Computed values

According to r2SCAN meta-GGA, GeSiO4 in P3_121 (remark: signs depend on the cell's orientation) has a second-order NLO tensor element d11 of 0.92 pm/V.